Simulation summary

## Cd5TeS4 (space group I-4m2, no. 119)
a search for surface states (r2SCAN) results
remark: may differ on a face or cut of like energy
calculated extent of unoccupied surface states into the band gap: 0.00 eV
calculated extent of occupied surface states into the band gap: 0.16 eV
calculated energy range of the band gap covered by surface states: 0.16 eV

## Sr2PdGa3 (space group P-6m2, no. 187)
DFT (r2SCAN) results
volume: 25 Å^3/atom